{"formula": "t-phase HfO2 (space group P42/nmc) with 9.38 cation% Y and 9.38 cation% P", "case": "zero external stress, random alloy modelled by one Hf26Y3P3O64 SQS", "xc": "r2SCAN+rVV10", "remark": "the tetragonal cell is distorted, and is tetragonal only on average; the cell is held, and may deform if free", "mean Born effective charge of Y [e]": 3.97, "mean Born effective charge of Hf [e]": 5.19, "mean Born effective charge of P [e]": 4.07, "mean Born effective charge of O [e]": -2.48}
{"formula": "low-density a-InGaZnO4 (ρ = 5.24 g/cm³)", "case": "O atom (of a hydroxyl; neighbours Ga at 1.88 Å (which has 4 O), In at 2.17 Å (5 O); H at 0.977 Å; 0.98 Å from the defect) at interstitial H (charge +1; as a hydroxyl; nearest metals Ga at 2.3 Å, Zn at 2.5 Å, In at 2.6 Å, Ga at 2.8 Å and Zn at 3.4 Å), convolved with a 1 eV broadening function, energies calibrated on the observed peak of ZnO", "xc": "r2SCAN with half a core hole", "remark": "not checked against measurements; a learned potential made the glass; includes a lasting rearrangement of the glass", "peak cross-section of the O K-edge absorption (the only peak) [Mb]": 1.32}
{"formula": "one Nb atom on free-standing monolayer 1H-NbS2 with one S vacancy in the upper face", "xc": "RPBE on rev-vdW-DF2 geometries", "remark": "the same calculation in r2SCAN+rVV10 missed its lab check", "binding energy (at its deepest site, against the free atom, positive if bound) [eV]": 5.89, "energy relative to the free atom (at the transition state for passing through) [eV]": -4.35, "energy relative to an adatom on the pristine sheet (at its deepest site) [eV]": 0.47, "energy relative to an adatom on the pristine sheet (at the transition state for passing through) [eV]": 2.01}
{"formula": "gas-phase abstraction Al(CH3CH(CH3)O)(CH3)2 + OH → Al(CH3C(CH3)O)(CH3)2 + H2O", "xc": "PW6B95-D3(BJ)//ωB97X-D3(BJ)", "reaction enthalpy at 298 K [kJ/mol]": -110.6}
{"formula": "the aqueous cleavage of the Si-O bond of SiF3-OSi(OH)3 (a cluster model of SiO2) by H2SO4", "case": "3 further explicit waters, etchant at 1 mol/L, its parts already together, associative path", "xc": "r2SCAN-D4/SMD//B3LYP-D4", "remark": "this method missed its lab check", "Gibbs energy of the product complex relative to the separated reactants (25 °C) [kJ/mol]": 33.8}
{"formula": "(Mg, Si)-codoped w-AlN with Mg on 16.7% and Si on 16.7% of cation sites", "case": "zero external stress, random alloy modelled by one Al32Mg8Si8N48 SQS", "xc": "hybrid DFT (HSE06)", "remark": "the same calculation in r2SCAN+rVV10 missed its lab check", "electromechanical coupling kt² [%]": 6.8}
{"formula": "β-Si3N4(0001) covered with NH2 (6.0 nm⁻²) and NH (6.0 nm⁻²)", "case": "band of the symmetric N-H stretch of NH2 bonded to Si (2 modes per cell) at the reacting site after the step N-H* + Hf(NMe2)4 → N-Hf(NMe2)3* + HNMe2, A_cell = 1.5 nm²", "xc": "r2SCAN+rVV10", "remark": "the product may have lower forms", "mean length of the stretching bonds [Å]": 1.012, "Cartesian force constant between the bond's two atoms (along the bond) [eV/Å²]": 41.6}
{"formula": "amorphous SiO2 with 4.1 Si-CH3 per nm²", "case": "surface Si atom (bonded to 2 O and C, and to F of the adsorbate; 1.9 Å below the adsorbate-free surface's top heavy atom) beside reacted BF3 (split into CH3BF2 (with CH3 from the slab, with no bond to the surface) and F (on Si)), coverage 0.69 per nm²", "xc": "PBEsol ΔSCF on r2SCAN+rVV10 geometries", "remark": "its lab check passed, but had no case like this; one small patch, and a learned potential made the glass; other products may be lower", "core-level Si 2p3/2 binding energy (from the vacuum level of the adsorbate-free surface, calibrated to one measured line) [eV]": 107.53, "core-level Si 2p3/2 binding-energy shift (relative to the substrate's own line) [eV]": -0.30}
{"formula": "In dangling bond (backed by two As and one O) with Si in place of the In near the interface of HfO2 on In-terminated InAs(001)", "case": "0.2 Å into InAs from interface 1 (cation-terminated top (001) face of InAs, in contact with HfO2)", "xc": "HISS", "remark": "one site in one model; shallow levels aren't counted", "stable charge across the gap of InAs [e]": 1}
{"formula": "gas-phase SiHCl3 + AlI3 ligand-exchange product complex before dissociation into SiCl3I and AlHI2", "case": "spin multiplicity 1", "xc": "ωB97X-D3(BJ)", "entropy at 298 K and 1 bar relative to the separated reactants [J/(mol K)]": -167.3, "Si-Al distance (additional bond between the two reactants) [Å]": 2.98, "Si-Al Mayer bond order (additional bond between the two reactants)": 0.16, "total Hirshfeld charge on the first reactant's atoms [e]": -0.12}
{"formula": "Zr-substituted brookite TiO2 (1 Zr replacing Ti per 8 formula units)", "case": "vanishing stress tensor", "xc": "r2SCAN+rVV10", "remark": "this method missed its lab check; these methods wrongly put other TiO2 phases below rutile; the brookite cell's phonons weren't tested", "energy relative to the rutile phase [meV per formula unit]": -25.3}
{"formula": "Al6Re", "sg": "Cmcm", "case": "Al vacancy, the 8e Al site", "xc": "PBEsol + dilute-defect thermodynamics", "remark": "not checked against measurements", "effective formation energy at low temperature (stoichiometric crystal) [eV]": 2.05}
{"formula": "gas-phase ligand exchange RuCp2 + AlH3 → RuHCp + AlH2Cp", "xc": "r2SCAN-D4//ωB97X-D3(BJ)", "remark": "not checked against measurements; one step's saddle wasn't found in DFT", "transition-state enthalpy at 298 K (relative to the separated reactants, singlet path, step 1 of 2) [kJ/mol]": 57.0}
{"formula": "the reaction Ir(C2H4)F5* → IrF5* + C2H4* on Al/Ir-terminated IrAl(110)", "xc": "r2SCAN+rVV10//rev-vdW-DF2", "remark": "this method puts whole depositions too far uphill", "reaction energy (each species adsorbed separately) [eV]": -1.18}
{"formula": "ZrO2:Ba (Pca2₁, 3.12% cation-site substitution, 1.56% of O sites vacant for charge balance)", "case": "(111) thin film, in-plane biaxial strain +3%, one Zr31BaO63 quasirandom supercell, homogeneous ferroelectric switching along the Pbcm path in which O²⁻ penetrates the cation planes", "xc": "r2SCAN+rVV10", "remark": "not checked against measurements", "switching barrier [meV per formula unit]": 149.0, "energy of the reversed state relative to the start, with the dopants left in place [meV per formula unit]": 1.1, "spontaneous polarization (half the charge switched along c) [μC/cm²]": 72.8, "spontaneous polarization (normal to the film) [μC/cm²]": 40.9}
{"formula": "amorphous multicomponent oxide with In, Ga and Zn cations in a mole ratio of 4:1:1", "case": "Zn atom (bonded to 4 O; 3.21 Å from the defect) at an O vacancy (charge +2; the missing O was bonded to 1 In, 1 Ga and 2 Zn; nearest metals In at 2.3 Å, Zn at 2.4 Å, Zn at 2.5 Å, Ga at 3.1 Å and Zn at 3.2 Å)", "xc": "DFT (r2SCAN)", "remark": "not checked against measurements; a learned potential made the glass; includes a lasting rearrangement of the glass; without the cell's charged background, about 0.2 eV higher per unit of positive charge; with the core hole its sign may differ", "initial-state Zn 1s binding-energy shift (relative to its element's mean in the defect-free film) [eV]": 0.19, "initial-state Zn 1s binding-energy shift (relative to the same atom without the defect) [eV]": -0.01}
{"formula": "electron-attachment-induced fragmentation of vapor-phase MnO2Cl into MnO2⁻ and neutral Cl", "xc": "r2SCAN-D4//ωB97X-D3(BJ)", "remark": "not checked against measurements; a ground state's spin is unsure", "thermochemical threshold energy at 0 K [eV]": 1.39}
{"formula": "neutral P atom interacting with a neutral Pd atom in vacuum", "case": "lowest state found, E(AB) − E(A) − E(B)", "xc": "scalar-relativistic r2SCAN", "remark": "not checked against measurements", "interaction energy (2 Å apart) [eV]": -2.539}
{"formula": "S_Si defect in the first atomic layer of Si-terminated t-MoSi2(112)", "case": "structural relaxation displaces sulfur from the site", "xc": "rev-vdW-DF2", "height of S above the clean surface's top atoms [Å]": 0.31, "displacement of S from the lattice site [Å]": 0.83, "distance from S to the nearest Si [Å]": 2.24, "distance from S to the nearest Mo [Å]": 2.67, "Bader charge of S [e]": -0.87, "largest displacement of a host atom [Å]": 0.54}
{"formula": "4H-SiC", "case": "Sb on the C site, 4H phase, C h-site, charge state 0, spin moment 1 μB per defect, defect density 1e20 cm^-3", "xc": "r2SCAN + T-matrix and Boltzmann transport", "remark": "this method missed its lab check; leaves out scattering by the defect's spin or reorientation", "lattice thermal conductivity at 300 K (perpendicular to c) [W/(m K)]": 151, "lattice thermal conductivity at 300 K (along c) [W/(m K)]": 134}
{"formula": "bare Mo(110)", "case": "ordered monolayer of the carboxylic acid C13H23F3O2 (R-COOH → RCOO* + ½ H2, R = 12,12,12-trifluorododecyl), 4.09 molecules per nm², 2 per cell", "xc": "BEEF-vdW on rev-vdW-DF2 geometries", "remark": "not checked against measurements", "work function of the uncoated surface [eV]": 4.80}
{"formula": "Mo_Si in ScSi(010) (Sc-terminated, site depth 5.4 Å)", "case": "axes c < a < b", "xc": "rev-vdW-DF2", "height of Mo above the clean surface's top atoms [Å]": -5.25, "displacement of Mo from the lattice site [Å]": 0.14, "distance from Mo to the nearest Si [Å]": 2.53, "distance from Mo to the nearest Sc [Å]": 2.72, "Bader charge of Mo [e]": -1.33, "largest displacement of a host atom [Å]": 0.10}
{"formula": "freestanding (0001)-oriented film of wurtzite AlN (P63mc, 2 cation layers thick)", "case": "2×2 cell, with 3 × (OH⁻ added on the positive face and H⁺ added on the negative face) per 33 Å² cell, faces named by its polarization as cut", "xc": "r2SCAN on r2SCAN+rVV10 geometries", "remark": "not checked against measurements; the film left that phase as it relaxed, and what it became depends on the search; the phase may yet survive in DFT; rough, as the bare film leaves this phase", "energy change from the bare film (per pair of charges put on the faces, taking up H2O, negative if favorable) [eV]": -2.329}
{"formula": "an O vacancy with added S near the interface of amorphous SiO2 on amorphous InGaZnO4", "case": "1.2 Å into the amorphous InGaZnO4 from interface 2", "xc": "HISS", "remark": "one site in one model; includes a wider rearrangement of the stack; a lower structure may be missing; not checked against measurements", "binding energy (positive if bound) relative to a free S atom (Fermi level at the VBM of amorphous InGaZnO4) [eV]": -0.63, "binding energy (positive if bound) relative to a free S atom (Fermi level at mid-gap of amorphous InGaZnO4) [eV]": 2.93}